Computed values

* hexagonal Nb3TaN4 (P-6m2, no. 187), boron on the nitrogen site (next to 6 Nb), substituted fraction x = 1/16: vdW-DF-cx (remark: doubtful: it includes the strain energy of another functional's geometry) substitution energy E_sub 3.56 eV
* WMoN2 (P3m1), Ti substituting for Mo, 1 in 9: DFT (PBEsol) substitution energy E_sub -1.97 eV
* orthorhombic ZnMg3O4 (Pmm2, no. 25), nitrogen on the oxygen site (site 4 of 4), substituted fraction x = 1/16: PW91 (remark: doubtful: it includes the strain energy of another functional's geometry) substitution energy E_sub 5.11 eV
* orthorhombic Na4SeSO8 (F222, no. 22), chlorine on the oxygen site (4-fold site), substituted fraction x = 1/16: DFT (PBEsol) substitution energy E_sub 1.59 eV
* triclinic Bi2Sb4Se2Te7 (P1, no. 1), hafnium on the bismuth site (next to 2 Se and 4 Te), substituted fraction x = 1/4: PET-OMAD-S+D3(BJ) (machine-learned potential) substitution energy E_sub -1.55 eV
* ullmannite nickel antimony sulfide, copper on the nickel site, substituted fraction x = 1/8: DFT (PBE) substitution energy E_sub 0.67 eV
* hexagonal Si2CGe (P63mc, no. 186), boron on the carbon site, substituted fraction x = 1/8: DFT (r2SCAN) (remark: doubtful: it includes the strain energy of another functional's geometry) substitution energy E_sub -1.35 eV
* HfNbS4 (P-3m1), Sb substituting for Nb, 1 in 4: r2SCAN+rVV10 substitution energy E_sub 2.65 eV
* BeO (P42/mnm), Ga substituting for Be, 1 in 16: DFT (r2SCAN) substitution energy E_sub 6.56 eV
* Ge2Sb2Te5 (Cm), Pb substituting for Sb (site 1 of 2), 1 in 8: DFT (r2SCAN) (remark: doubtful) substitution energy E_sub -0.45 eV
* TiCuAl4 (I4/mmm), Si substituting for Al, 1 in 16: DFT (PBE) (remark: doubtful: it includes the strain energy of another functional's geometry) substitution energy E_sub -0.48 eV
* Sn3SiGe4 (P-43m), Sb substituting for Sn, 1 in 12: DFT (LDA) (remark: doubtful: it includes the strain energy of another functional's geometry) substitution energy E_sub 0.68 eV